Calculated properties

* amorphous InGaZnO4 of low density (5.24 g/cm³), O atom (neighbours Ga at 1.82 Å (which has 4 O), Zn at 1.94 Å (4 O), Zn at 1.96 Å (4 O)), defect-free, quenched sample 7, 1 eV broadening, energy scale calibrated to ZnO's measured peak: r2SCAN with a full core hole (remark: such values missed their lab check; a learned potential made the glass) O K-edge XANES onset energy at σ = 0.25 Mb 532.20 eV, O K-edge XAS centroid (528–548 eV) 538.51 eV, O K-edge XAS peak position (1st of 3 peaks) 534.2 eV, photon energy of O K-edge absorption peak 2 of 3 538.1 eV, O K-edge XANES peak position (peak 3 of 3) 545.7 eV
* amorphous As2Se3, one CO molecule: transition-state theory on r2SCAN+rVV10 (remark: not checked against measurements; a learned potential made the glass; uncertain by an order of magnitude or more; a real film may be far more permeable; in some cells a lower path may be missing, or one of the path's saddles is unconfirmed, so the barrier may be too low) median log10 gas permeability over 5 cells (mol·m⁻¹·s⁻¹·Pa⁻¹, dilute limit, 25 °C) -30.2, median log10 gas permeability over 5 cells (mol·m⁻¹·s⁻¹·Pa⁻¹, dilute limit, 200 °C) -24.7, median log10 gas permeability over 5 cells (mol·m⁻¹·s⁻¹·Pa⁻¹, dilute limit, 400 °C) -21.7